DFT results

r2SCAN meta-GGA predicts that the CaFeSn₃ (1 0 0) surface (No. 107) (4.7-Å-thick slab) (remark: doubtful) has a work function Φ of 4.12 eV.
DFT (PBEsol) gives Al_Ge in Hf₃Ru₄Ge (No. 47) (1 out of 4) a near-Fermi-level density of states (DOS, window half-width ≈ 0.4 eV) of 0.212 states/eV per atom.
DFT (PBEsol) gives the Fe₅Ni₆Cu (0 1 0) surface (No. 65) (15.8-Å-thick slab) a calculated band gap of 0.00 eV.
r2SCAN meta-GGA predicts that the La₄AuBr₅ (0 1 0) surface (No. 12) (6.1-Å-thick slab) has a mean NN distance of 2.992 Å, a separation of the film's two opposite outermost atomic planes of 4.650 Å and a minimum nearest-neighbour distance of 2.864 Å.
r2SCAN meta-GGA gives S_Cl in Tl₂InTiCl₆ (No. 148) (1 out of 18) a total magnetic moment per cell of 2 μB and a largest local spin magnetic moment μ_spin of 0.863 μB.
DFT (PBEsol) gives Y substituting for Ba in Ba2V2O7 (C2/m) (16.7% Y) a total magnetic moment per cell of 1 μB and a largest local spin magnetic moment μ_spin of 0.141 μB.
r2SCAN meta-GGA predicts that the (110) surface of Ta3Mo4Cr (P4/mmm) (6.7 Å film) has a near-Fermi-level density of states (DOS, window half-width ≈ 0.2 eV) of 1.011 states/eV per atom.
HSE06 hybrid DFT gives neutral v_Sb (site 1 of 2) in weberite Sr₂Sb₂O₇ (cell size N_atoms = 44) (remark: doubtful: two programs disagree under PBEsol) a largest local spin magnetic moment μ_spin of 0.883 μB.
HSE06 hybrid DFT predicts that a neutral B vacancy in Nb4InGaB2 (P-6m2) (32-atom cell) has a near-Fermi-level density of states (DOS, window half-width ≈ 0.4 eV) of 0.338 states/eV per atom.
r2SCAN+D3(BJ)-ATM gives Zn_Al in 3R-CuAlO₂ (1 out of 7) a total magnetic moment per cell of 1 μB and a largest local spin magnetic moment μ_spin of 0.137 μB.
HSE12s predicts that the (11-20) surface of Zr4GaSnC2 (P-6m2) (6.6 Å film) (remark: doubtful: it includes the strain energy of another functional's geometry) has a γ_surf of 2.12 J m-2.
DFT (PBEsol) gives Si_Ga (site 1 of 5) in Ga₅Al₃P₃As₅ (No. 156) (1 out of 15) (remark: doubtful) a total magnetic moment per cell of 0.368 μB and a largest local spin magnetic moment μ_spin of 0.045 μB.
r2SCAN meta-GGA predicts that ordered Mg₀.₅Hg₀.₅Se (No. 8) has an atomic volume of 27.8 Å^3/atom.
HSE06+BSE gives SrZrO₃ (No. 62) a 589 nm reflectivity of 13.52 % and a refractive index at 589 nm of 2.163.
r2SCAN meta-GGA predicts that the RuNi₂Cu₂ (112̄0) surface (No. 166) (8.9-Å-thick slab) has a near-Fermi-level density of states (DOS, window half-width ≈ 0.2 eV) of 1.044 states/eV per atom.
vdW-DF2 predicts that La9In3C2 (P-3m1) has a near-Fermi-level density of states (DOS, window half-width ≈ 0.4 eV) of 0.917 states/eV per atom.